Simulation summary

Calculations on In3GaAlP5 [Cm, No. 8] with PET-OMat-S (machine-learned potential) yield a bulk modulus of 66 GPa.
Calculations on Mg3Cu2 [P-3m1] (on the lattice of Mg3Zn2) with SCAN yield a density of states within about 0.2 eV of the Fermi level of 0.462 states/eV per atom.
With HISS, we obtain for HfRuRhGa [F-43m] a calculated band gap of 0.00 eV.
Calculations on HfGeS [P4/nmm, No. 129] with r2SCAN yield a resistivity from phonons at 300 K (in the basal plane) of 13.73 μΩ cm, a resistivity from phonons at 300 K (along c) of 144.9 μΩ cm, an electron-phonon coupling constant λ of 0.164 and an electrons' mean free path at 300 K of 17.55 nm.